Simulation summary

At the MACE-MPA-0 (machine-learned potential) level, a neutral native O interstitial in copper sulfate (space group P-42c) (24-atom cell, from the pure elements) (remark: doubtful: it relaxed to a cell whose proportions differ from the given one's by over 8%) shows a defect formation enthalpy ΔH_f of 1.5 eV.